Compound & Theory & Remark & a-axis ρ₀λ figure of merit in the constant-mean-free-path approximation [×10⁻¹⁶ Ω m²] & ρλ along the c axis at constant λ [×10⁻¹⁶ Ω m²] & ρλ averaged over directions at constant λ [×10⁻¹⁶ Ω m²] \\
\hline
tetragonal pentamolybdenum trisilicide & HSE06 & not checked against measurements & 16.3 & 19.6 & 17.2 \\